Formula	Space group	System	Method	Result
triclinic Ca<sub>23</sub>InPaW<sub>7</sub>O<sub>48</sub>	P1	-	r2SCANh	volume 13 Å3/atom
CoN	P42/mnm	(201) surface	DFT (r2SCAN)	surface energy 1.4 J/m2